Calculated properties

Ta3Sb2S6 (P63/mcm) | r2SCAN | band center ε_3p − EF of occupied S states -3.92 eV